Mn₂VB₄ (P1)
functional: DFT-r2SCAN
average distance from V to its 7 nearest neighbors: 2.247 Å